gaseous AlMe(OH2), name: aqua(methyl)aluminium; ωB97M-V//ωB97X-D3(BJ) (remark: more diffuse functions might bind the anion more; the ion is at best metastable); Al 3p contribution to the orbital occupied by the extra electron in the fragmented anion 96 %; r.m.s. radius of the captured electron's orbital in the anion after dissociation 2.9 Å